Computed values

| crystal | system | method | remark | result |
|---|---|---|---|---|
| reaction Mo(N(CH3)2)* → Mo* + N(CH3)2* on Mo(110) precovered with 10.7 O per nm² | simulation cell of 1.12 nm² in the surface plane | harmonic transition-state theory on optB88-vdW//rev-vdW-DF2 | the same calculation in rev-vdW-DF2 missed its lab check on clean surfaces' barriers; the layer rearranges into a higher form than its reference, and a lower one may exist; the layer has a lower arrangement that the search missed; the barrier may be too high, as the path starts above the reactants' lowest state | log10 of the forward rate constant in s⁻¹ (200 °C) -2.5; log10 of the forward rate constant in s⁻¹ (300 °C) 0.2; log10 of the forward rate constant in s⁻¹ (400 °C) 2.1 |
| surface reaction SiClI* → SiI* + Cl* on the Si-terminated IrSi(011) surface (axes b < a < c) | - | harmonic transition-state theory on RPBE//rev-vdW-DF2 | - | log10 of the forward rate constant in s⁻¹ (200 °C) 8.9; log10 of the forward rate constant in s⁻¹ (300 °C) 9.5; log10 of the forward rate constant in s⁻¹ (400 °C) 10.0 |
| 1,3-CHD* → cyclo[CH2CHCHCHCHCH]* + H* on the Rh(111) surface | chd: 1,3-cyclohexadiene | harmonic transition-state theory on rev-vdW-DF2 | this method missed its lab check on barriers; the saddle is mainly another motion than the bond's breaking | log10 of the forward rate constant in s⁻¹ (200 °C) 10.2; log10 of the forward rate constant in s⁻¹ (300 °C) 10.7; log10 of the forward rate constant in s⁻¹ (400 °C) 11.1; log10 of the backward rate constant in s⁻¹ (300 °C, per site at unit coverages) 4.3; log10 of the reaction probability per collision from the gas (300 °C) 0.0 |
| elementary step cyclo[C(CHCH2)CHCHCHCH]* + O* -> cyclo[C(CHCH)CHCHCHCH]* + OH* on the Ru(10-11) surface | - | harmonic transition-state theory on rev-vdW-DF2 | this method missed its lab check on barriers | log10 of the forward rate constant in s⁻¹ (200 °C, per site at unit coverages) 0.3; log10 of the forward rate constant in s⁻¹ (300 °C, per site at unit coverages) 2.5; log10 of the forward rate constant in s⁻¹ (400 °C, per site at unit coverages) 4.1; log10 of the backward rate constant in s⁻¹ (300 °C, per site at unit coverages) 4.9 |
| BHCl(ads) → BCl(ads) + H(ads) on the Ir(111) surface | - | harmonic transition-state theory on optB88-vdW//rev-vdW-DF2 | the same calculation in rev-vdW-DF2 missed its lab check on barriers; the saddle is mainly another motion than the bond's breaking | log10 of the forward rate constant in s⁻¹ (200 °C) 11.4; log10 of the forward rate constant in s⁻¹ (300 °C) 11.7; log10 of the forward rate constant in s⁻¹ (400 °C) 11.9; log10 of the backward rate constant in s⁻¹ (300 °C, per site at unit coverages) 2.6 |
| reaction cyclo[C(CH2CH3)(Si)CHCHCHCH]* → (EtCp)* + Si* on Ni-terminated δ-Ni2Si(100) (axes b < a < c) | - | harmonic transition-state theory on rev-vdW-DF2 | this method missed its lab check on barriers | log10 of the forward rate constant in s⁻¹ (200 °C) 6.0; log10 of the forward rate constant in s⁻¹ (300 °C) 7.3; log10 of the forward rate constant in s⁻¹ (400 °C) 8.3 |